amorphous In-Ga-Zn oxide (In:Ga:Zn = 10:1:1), O atom (bonded to 2 In and 1 Zn at 1.93 to 2.08 Å), defect-free, quenched sample 1 / r²SCAN with semicore states (remark: such values missed their lab check; a learned potential made the glass) / quadrupole coupling C_Q of ¹⁷O 4.86 MHz
the reaction Al(CH3CH(CH2)CH3)F2* → AlF2* + CH3CH(CH2)CH3* on Al/Co-terminated CoAl(110) / RPBE//rev-vdW-DF2 (remark: this method puts whole depositions too far uphill) / reaction energy (each species adsorbed separately) -0.10 eV
second intermediate in the aqueous cleavage of the Si-O bond of Si(OSiH3)2(OH)-OSiH3 (a cluster model of SiO2) by acetic acid, 3 further explicit waters, etchant at 1 mol/L, associative path; at this point: adduct / B3LYP-D4/C-PCM / Si-O distance (bond to the leaving group) 1.863 Å
4H-CSi, vacancy-O pair (V<sub>Si</sub>–O<sub>C</sub>), 4H polytype, charge 0, spin 1, on the hexagonal site of C and the quasi-cubic site of Si, about Cs symmetry, nucleus: Si with 4 C at 1.82 to 1.90 Å, 1.82 Å from the atom with the most spin, mean of 2 alike, the lower in isotropic coupling's size of 2 such / r²SCAN on HSE06 geometries / net spin on the atom (in its Voronoi cell) 0.005 electrons
gaseous dimethylcadmium (CdMe2), C atom (bonded to 3 H and Cd; one of 2 alike), single molecule in vacuum / r²SCAN on r²SCAN+rVV10 geometries / Bader charge of C (ground state) -0.35 e / Bader charge of C (with the core hole, counting its charge) -1.16 e
V_O + N near the interface of a-SiO<sub>2</sub> on a-InGaZnO<sub>4</sub>, 0.3 Å deep in a-SiO<sub>2</sub>, measured from interface 1 / HISS (remark: one site in one model; a metastable level in HSE06; includes a wider rearrangement of the stack; the same calculation in HSE06 missed its lab check) / transition level above valence band of amorphous InGaZnO4 (+3/+2) 2.70 eV / transition level above valence band of amorphous InGaZnO4 (+2/+1) 1.59 eV / transition level above valence band of amorphous InGaZnO4 (+1/0) 2.52 eV / transition level above valence band of amorphous InGaZnO4 (0/-1) 2.67 eV
t-Hf<sub>0.5</sub>Zr<sub>0.5</sub>O<sub>2</sub> (112) slab in vacuum (P42/nmc, 8 cation layers), planes indexed in a 3.6 × 3.6 × 5.2 Å lattice, alternating hafnium and zirconium planes, 2 Cl replacing oxygen at each of 1 site(s) per 37 Å² per face / LDA on r²SCAN+rVV10 geometries (remark: not checked against measurements) / energy of the crystal that it was cut from relative to the bulk monoclinic (P21/c) phase 84.7 meV per cation
the gas-phase dissociative electron attachment e⁻ + Te(OH)(OEt) → Te(OEt) + OH⁻ / r²SCAN-D4//ωB97X-D3(BJ) (remark: not checked against measurements) / thermochemical threshold energy at 0 K 1.15 eV
α-quartz SiO2(0001) with 9.7 geminal silanols per nm², recoil ejection of O from the surface, kick along the outward normal to the O atom, which has 2 O-Si bonds to the surface and lies 1.51 Å below the highest atom, 1.44 nm² cell at 0 K / HSE06 on r²SCAN geometries (remark: not checked against measurements) / frozen-atom removal energy (to take neutral O far away with every atom frozen) 9.33 eV
Si2N2O (Cmc21), interstitial H next to interstitial H, charge 0, atom: O with 2 Si at 1.62 Å, 2.3 Å from the defect / HSE06 ΔSCF on r²SCAN geometries (remark: such values missed their lab check) / core-level O 1s binding-energy shift (relative to the perfect crystal) -0.11 eV
vacant oxygen site near the boundary between amorphous Al<sub>2</sub>O<sub>3</sub> and the (-201) face of β-phase Ga<sub>2</sub>O<sub>3</sub>, distance to interface 2 = 0.7 Å, in a-Al<sub>2</sub>O<sub>3</sub>, nearest neighbors 2 × Al, 2 × Ga / HSE06 (remark: one site in one model; shallow levels aren't counted; a lower structure may be missing) / stable charge with the Fermi level at the VBM of β-Ga2O3 2 e / stable charge with the Fermi level at the CBM of β-Ga2O3 0.00 e
cubic C (Fd-3m, no. 227), Zn interstitial defect (Zn<sub>i</sub>), q = -1, S = 1/2, n<sub>def</sub> = 1 × 10²⁰ cm⁻³, no scattering by free electrons or holes / r²SCAN + T-matrix and Boltzmann transport (remark: this method missed its lab check on dopants that give free carriers; leaves out scattering by the defect's spin or reorientation) / mean phonon-defect scattering rate (4 THz) 2.7 ns⁻¹ / mean phonon-defect scattering rate (6 THz) 67 ns⁻¹ / mean phonon-defect scattering rate (8 THz) 600 ns⁻¹ / mean phonon-defect scattering rate (12 THz) 88 ns⁻¹ / mean phonon-defect scattering rate (16 THz) 170 ns⁻¹ / mean phonon-defect scattering rate (24 THz) 160 ns⁻¹
isolated Mo adatom on a pseudomorphic Ir monolayer on Cu(111) / r²SCAN+rVV10 (remark: not checked against measurements; the search for paths was incomplete; the added element's arrangement is assumed) / hopping diffusion barrier in the easiest direction 0.428 eV
bare monoclinic HfO2(-111), Br atom (bonded to Hf of the surface) of reacted HBr (split into Br (on Hf) and H (on O)), coverage 0.76 per nm² / PBEsol ΔSCF on r²SCAN+rVV10 geometries (remark: its lab check passed, but had no case like this; other products may be lower) / core-level Br 3d5/2 binding energy (from the vacuum level of the adsorbate-free surface, calibrated to one measured line) 73.78 eV
GaN(0001), with OH on three in four of the top Ga atoms and H2O on the rest, reaction O-H* + Hf(NMe2)4 → O-Hf(NMe2)3* + HNMe2 (first ligand exchange), in-plane supercell area 1.05 nm² / rev-vdW-DF2//r²SCAN+rVV10 (remark: not checked against measurements; includes a rearrangement after desorption; other bonds change too; the polar slab has an unscreened field) / desorption energy of the gaseous product -0.63 eV
oxygen vacancy (V_O) close to the interface between amorphous HfO<sub>2</sub> and amorphous Al<sub>2</sub>O<sub>3</sub>, 0.1 Å into the amorphous Al2O3 from interface 1, total charge +2, reaction: H in the O vacancy + H on a nearby anion → the vacancy + H2 / HISS + transition-state theory with a kT/h prefactor (remark: one path at one site in one model; not checked against measurements) / log10 of the zero-point-corrected forward rate per second (at 125 °C) 3.9 / log10 of the zero-point-corrected forward rate per second (at 400 °C) 7.8 / log10 of the zero-point-corrected reverse rate per second (at 125 °C) -1.3 / log10 of the zero-point-corrected reverse rate per second (at 400 °C) 4.7